Simulation summary

transition-state theory on HSE06-D3(BJ)//r²SCAN+rVV10 predicts that the reaction GeCl2(g) + H* → GeHCl2* (insertion in a surface bond) at a surface Si atom on Si(001)-2×1 with H termination (in-plane supercell area of 2.36 nm²) (remark: not checked against measurements) has a log_10 k(800 °C) for barrier crossing by the adsorbed reactant (k in s⁻¹) of 7.1 and a log_10 k(1000 °C) for barrier crossing by the adsorbed reactant (k in s⁻¹) of 7.9. transition-state theory on rev-vdW-DF2//r²SCAN+rVV10 predicts that the reaction H* + H* → H2(g) (recombinative desorption) at neighbouring atoms of two dimers in one row (Ge-H and Ge-H) on Si(001)-(2×1), bare except at the reaction site (A = 2.36 nm² per surface cell) (remark: r2SCAN+rVV10 missed its lab check on barriers; a state with two lone dangling bonds may have a lower, spin-polarized form) has a lg(k/s⁻¹) at 400 °C of 3.3, a lg(k/s⁻¹) at 600 °C of 5.6, a lg(k/s⁻¹) at 800 °C of 7.0 and a lg(k/s⁻¹) at 1000 °C of 8.0. transition-state theory on r²SCAN+rVV10 gives the etch step (*O)3HfF + HCl(g) → (*O)2HfClF···*OH (HCl adding across the Hf-O back bond; Hf in place of the reacting Si atom) on α-cristobalite SiO2(101) surface with 4.9 single silanols/nm² (simulation cell of 1.63 nm²) (remark: this method missed its lab check on barriers; a lower adsorbed state, with the proton already passed, may exist) a log10 of the forward rate constant (s⁻¹) at 25 °C, starting from the adsorbed reactant of 8.9, a log10 of the forward rate constant (s⁻¹) at 250 °C, starting from the adsorbed reactant of 10.3 and a log10 of the forward rate constant (s⁻¹) at 600 °C, starting from the adsorbed reactant of 11.0.